First-principles data

Mo on Ga's site in beta-Ga2O3 [C2/m] (charge +1, spin 1, on the Ga site with 6 O at a mean 2.00 Å, about C1 symmetry, nucleus: Ga with 6 O at 1.92 to 2.13 Å, 3.16 Å from the atom with the most spin) was studied in DD-PBE0 on HSE06 geometries (remark: the isotropic part lacks core polarization), where its Fermi contact term for ⁶⁹Ga equals 46.2 MHz and its Ga-69 dipolar hyperfine constant A_dip (A∥ = A_iso + 2A_dip) equals 1.24 MHz.
Within HSE06, K on Ga's site in wurtzite GaN [P63mc] (charge 0, spin 1, about Cs symmetry, nucleus: Ga with 4 N at 1.92 to 1.96 Å, 1.96 Å from the atom with the most spin, mean of 2 alike) (remark: the isotropic part lacks core polarization) is found to have a Fermi contact term for ⁶⁹Ga of -39.5 MHz and a Ga-69 dipolar hyperfine constant A_dip (A∥ = A_iso + 2A_dip) of -1.32 MHz.